## am-Ga₂O₃, Ga atom (bonded to 4 O at 1.81 to 1.92 Å) (the lower in coupling of 2 such), melt-quench model no. 8, without defects
r2SCAN with semicore states results
remark: such values missed their lab check; a learned potential made the glass; the sign means little, as η is near 1
quadrupole coupling C_Q of ⁷¹Ga: -19.8 MHz

## amorphous In-Ga oxide (In:Ga = 1:2), Ga atom (bonded to 4 O; 2.81 Å from the defect) at an O vacancy (charge +2; the missing O was bonded to 2 In and 1 Ga; nearest metals In at 2.2 Å, In at 2.3 Å, Ga at 2.8 Å, Ga at 3.3 Å and Ga at 3.5 Å)
LAK on r2SCAN geometries results
remark: such values missed their lab check; a learned potential made the glass; includes a lasting rearrangement of the glass
quadrupole coupling C_Q of ⁷¹Ga: 29.8 MHz

## a-GaZnO (Ga:Zn = 2:1), Ga atom (neighbours O at 1.80, 1.81 and 1.86 Å; H at 1.61 Å; nearest metal Ga at 3.04 Å; 1.61 Å from the defect) at an O vacancy holding one H (charge +1; as H on metal; the missing O was bonded to 3 Ga; nearest metals Ga at 1.7 Å, Ga at 2.1 Å, Ga at 3.0 Å, Ga at 3.0 Å and Zn at 3.1 Å)
HSE06 on r2SCAN geometries results
remark: such values missed their lab check; a learned potential made the glass; the sign means little, as η is near 1
quadrupole coupling C_Q of ⁷¹Ga: 12.4 MHz
field-gradient asymmetry η: 0.95

## amorphous phase of In-Ga-Zn-O with 1:2:1 cation stoichiometry, Ga atom (bonded to 4 O; 3.96 Å from the defect) at an O vacancy (charge 0; the missing O was bonded to 1 In, 1 Ga and 1 Zn; nearest metals Ga at 1.7 Å, Zn at 1.7 Å, In at 2.9 Å, Ga at 3.1 Å and Ga at 3.2 Å)
HSE06 on r2SCAN geometries results
remark: such values missed their lab check; a learned potential made the glass; includes a lasting rearrangement of the glass; the sign means little, as η is near 1
quadrupole coupling C_Q of ⁷¹Ga: -10.7 MHz

## amorphous Ga-Zn oxide (Ga:Zn = 1:1), Ga atom (bonded to 4 O; 2.72 Å from the defect) at interstitial H (charge -1; as H on metal; nearest metals Ga at 1.5 Å, Zn at 2.1 Å, Ga at 2.7 Å, Zn at 2.9 Å and Ga at 3.1 Å)
DFT-r2SCAN results
remark: such values missed their lab check; a learned potential made the glass; usually not the lowest form at this charge; includes a lasting rearrangement of the glass; the sign means little, as η is near 1
quadrupole coupling C_Q of ⁷¹Ga: -11.5 MHz
field-gradient asymmetry η: 0.93

## amorphous In-Ga oxide (In:Ga = 1:5), Ga atom (bonded to 4 O at 1.83 to 1.94 Å), defect-free, quenched sample 5
r2SCAN with semicore states results
remark: such values missed their lab check; a learned potential made the glass
quadrupole coupling C_Q of ⁷¹Ga: 21.1 MHz

## a-GaZnO (Ga:Zn = 5:1), Ga atom (bonded to 4 O at 1.82 to 1.92 Å) (the highest in coupling of 3 such), melt-quench model no. 6, without defects
LAK on r2SCAN geometries results
remark: such values missed their lab check; a learned potential made the glass
quadrupole coupling C_Q of ⁷¹Ga: 14.8 MHz

## amorphous phase of In-Ga-Zn-O with 2:3:1 cation stoichiometry, Ga atom (bonded to 4 O at 1.84 to 1.92 Å) (the higher in coupling of 2 such), melt-quench model no. 7, without defects
LAK on r2SCAN geometries results
remark: such values missed their lab check; a learned potential made the glass; the sign means little, as η is near 1
quadrupole coupling C_Q of ⁷¹Ga: 19.0 MHz

## a-InGaZnO₄ (cooling rate 270 K/ps), Ga atom (bonded to 4 O; to 5 O without the defect; 2.31 Å from the defect) at an O vacancy with one H 3.0 Å away (charge -1; as H on metal; the missing O was bonded to 1 In, 1 Ga and 1 Zn; the metals nearest to the vacant site are Zn at 1.6 Å, In at 2.0 Å, Ga at 2.5 Å, Zn at 3.1 Å and Zn at 3.5 Å)
LAK on r2SCAN geometries results
remark: such values missed their lab check; a learned potential made the glass; it may ionize in a larger cell; metals trap two of the electrons, and in HSE06 such forms are almost never as stable as charge +1; includes a lasting rearrangement of the glass
quadrupole coupling C_Q of ⁷¹Ga: 25.9 MHz

## amorphous Ga-Zn oxide (Ga:Zn = 1:5), Ga atom (bonded to 4 O at 1.81 to 1.88 Å) (the higher in coupling of 2 such), defect-free, quenched sample 5
LAK on r2SCAN geometries results
remark: such values missed their lab check; a learned potential made the glass
quadrupole coupling C_Q of ⁷¹Ga: 16.2 MHz

## a-InGaO (In:Ga = 1:1), Ga atom (bonded to 4 O; 3.97 Å from the defect) at an O vacancy (charge +2; the missing O was bonded to 2 In and 1 Ga; nearest metals In at 1.9 Å, In at 2.3 Å, Ga at 2.6 Å, Ga at 3.1 Å and In at 3.2 Å)
DFT-r2SCAN results
remark: such values missed their lab check; a learned potential made the glass
quadrupole coupling C_Q of ⁷¹Ga: 21.7 MHz
field-gradient asymmetry η: 0.16

## amorphous phase of In-Ga-Zn-O with 1:4:1 cation stoichiometry, Ga atom (bonded to 4 O; 3.16 Å from the defect) at interstitial H (charge +1; as a hydroxyl; nearest metals Ga at 2.5 Å, Ga at 2.6 Å, Ga at 2.6 Å, Ga at 3.1 Å and Ga at 3.2 Å)
LAK on r2SCAN geometries results
remark: such values missed their lab check; a learned potential made the glass
quadrupole coupling C_Q of ⁷¹Ga: 18.0 MHz

## amorphous In-Ga-Zn oxide (In:Ga:Zn = 3:2:1), Ga atom (neighbours O at 1.81, 1.81, 1.86 and 1.94 Å; nearest metal Zn at 3.11 Å; 3.5 Å from the defect) at an O vacancy (charge +2; the missing O was bonded to 1 In and 2 Ga; nearest metals In at 1.9 Å, Ga at 2.2 Å, Ga at 2.7 Å, Ga at 3.4 Å and Ga at 3.5 Å)
LAK on r2SCAN geometries results
remark: such values missed their lab check; a learned potential made the glass; includes a lasting rearrangement of the glass
quadrupole coupling C_Q of ⁷¹Ga: -24.1 MHz
field-gradient asymmetry η: 0.69

## amorphous In-Ga-Zn oxide (In:Ga:Zn = 4:2:3), Ga atom (bonded to 4 O; 3.23 Å from the defect) at an O vacancy (charge +2; the missing O was bonded to 1 In, 1 Ga and 1 Zn; nearest metals In at 2.3 Å, Zn at 2.7 Å, Zn at 2.7 Å, Ga at 3.2 Å and Ga at 3.4 Å)
LAK on r2SCAN geometries results
remark: such values missed their lab check; a learned potential made the glass; includes a lasting rearrangement of the glass
quadrupole coupling C_Q of ⁷¹Ga: -21.3 MHz

## amorphous phase of In-Ga-Zn-O with 2:1:2 cation stoichiometry, Ga atom (bonded to 5 O; 3.85 Å from the defect) at an O vacancy holding one H (charge +1; as H on metal; the missing O was bonded to 1 Ga and 3 Zn; nearest metals Zn at 2.0 Å, Zn at 2.2 Å, Ga at 2.3 Å, Zn at 2.7 Å and Zn at 3.3 Å)
DFT-r2SCAN results
remark: such values missed their lab check; a learned potential made the glass
quadrupole coupling C_Q of ⁷¹Ga: -13.6 MHz
field-gradient asymmetry η: 0.56